Calculated properties

| Crystal | Space group | Case | Method | Calculated band gap [eV] |
|---|---|---|---|---|
| CaMg2Sb2 | P-3m1 | - | HSE06 | 1.35 |
| titanium triselenide (TiSe3) | Cmcm, No. 63 | at the lattice parameters of TiS3 | HSE06+D3(BJ) | 0.00 |